BEEF-vdW gives NbTaSe (space group P4/nmm, #129) a V/N of 19.7 Å³/atom. revTPSS predicts that SnLi2Cs2O4 (space group C2/m, #12) has a hole effective mass (harmonic mean over directions) of 1.812 m_0. r2SCAN meta-GGA predicts that Ti3NbZn2 (space group P4/mmm) has a calculated band gap Eg of 0.00 eV. LAK gives SnGaZn2Cd4La2 (space group C222, #21) (at the lattice parameters of La2Au4Zn2GaSn) an average DOS within approximately ±0.2 eV of the Fermi level of 0.316 states/eV per atom.